Computed values

Calculations on C₁₈H₁₂CuS₁₂ (P1̄) (biaxial ε∥ = -0.75%, (010) plane) with HSE06+D3(BJ) yield a density of states within about 0.4 eV of the Fermi level of 0.111 states/eV per atom, an energy relative to the unstrained cell of 0.155 meV/atom and a mean in-plane stress, positive in tension of -0.287 GPa.

With r²SCAN, we obtain for TiOsPb (Cmcm) (constrained to the TiFePb lattice) a density of states within about 0.4 eV of the Fermi level of 0.558 states/eV per atom.